First-principles data

When BaCaSb (space group P4/nmm) is calculated with PBEsol, the B0 is 30 GPa.

When Zn₄Mn₃Sc₂ (space group Fmmm, orthorhombic) is calculated with PBEsol, the average volume per atom is 14.0 A^3/atom.

When a neutral Zn vacancy (site 2 of 2) in Ag12Zn3Ga (space group P4/mmm) (32-atom cell, from the pure elements) is calculated with r2SCAN, the energy of formation is 0.63 eV.

We ran r2SCAN+D3(BJ) on Sb₂Te₅ (space group C2/m, monoclinic) and found that its mh* (harmonic average over directions) is 0.253 m0, its Hill shear modulus is 7.50 GPa, its Young's modulus (Voigt–Reuss–Hill average) is 18.14 GPa and its Poisson's ratio (Voigt–Reuss–Hill average) is 0.210.

We ran optPBE-vdW on an In atom occupying a Pb lattice site in BiPbO₂F (space group P2₁/m, monoclinic) (on 1 of 6 sublattice sites) (remark: doubtful: it includes the strain energy of another functional's geometry) and found that its substitution energy E_sub is 0.69 eV.

We ran r2SCAN+SOC on Ba2IrPtGe (space group P4/nmm) and found that its density of electronic states g(E) within roughly 0.4 eV on either side of the Fermi level is 0.388 states/eV per atom.

When Ga₂Sc₂La (space group Fmmm, orthorhombic) is calculated with r2SCAN, the a-axis length is 6.275 Å, the lattice parameter b is 6.280 Å, the c-axis length is 12.29 Å, the calculated density is 5.050 g cm⁻³, the mean NN distance is 2.829 Å and the average distance between Sc and its 8 nearest neighbours is 3.003 Å.

When V4ZnAlC2 (space group P-6m2) is calculated with BEEF-vdW, the calculated energy gap is 0.00 eV.

When a neutral Ga antisite on the P site (next to 4 In) in Ga₂In₃P₂Sb₃ (space group Cm, monoclinic) (supercell of 30 atoms) is calculated with HISS (remark: doubtful: the moment doesn't fit the electron count, so bands are partly filled on this k-mesh), the calculated HOMO-LUMO energy gap ΔEHL is 0.000 eV, the total spin magnetic moment of the cell is 1 μB and the highest spin magnetic moment among all atomic sites is 0.154 μB.

We ran HSEsol on a neutral Mo antisite on the Te site (next to 1 Mo and 2 W) in a sheet of MoW₂S₄Te₂ (supercell of 27 atoms) (remark: doubtful) and found that its E_vac − E_VBM is 4.66 eV.

We ran TASK on the (110) surface of Cd2SeTe (space group I-42d) (6.7 Å film) and found that its E_vac − E_VBM is 5.65 eV.

When an Al atom occupying a Sn lattice site in fluorite-type Sn₂Pt (space group Fm3̄m, cubic) (on 1 of 16 sublattice sites) is calculated with r2SCAN+SOC (remark: doubtful: it includes the strain energy of another functional's geometry), the substitution energy E_sub is -0.78 eV.

When Ni₄Pd (space group I4/m, tetragonal) is calculated with PBEsol, the elastic stiffness constant C13 is 185.3 GPa, the elastic stiffness constant C33 is 291.4 GPa, the elastic stiffness constant C44 is 127.2 GPa, the highest spin magnetic moment among all atomic sites is 0.692 μB, the Poisson's ratio (Voigt–Reuss–Hill average) is 0.319 and the isotropic aggregate VP is 5.837 km s⁻¹.

When Sb substituting for As in IrAsTe (space group P213) (1 in 8) is calculated with r2SCAN, the a-axis length is 6.237 Å, the average nearest-neighbor distance at the 4-coordinate dopant site is 2.633 Å and the relative variation of the volume per atom is 1.613 %.

We ran PET-OMat-S (machine-learned potential) on a neutral N interstitial in Nb2VCN2 (space group P3m1) (48-atom cell, from the pure elements) and found that its energy of formation is 3.29 eV.

When NbNaK₂Se₄(100) (space group I4̄2m, tetragonal) (slab thickness = 8.0 Å) is calculated with PET-OMat-S+D3(BJ) (machine-learned potential) (remark: doubtful: the cells may differ in a second way, such as a distortion that only some of them made, so their differences needn't come from the stated change), the E_surf is 0.32 J/m².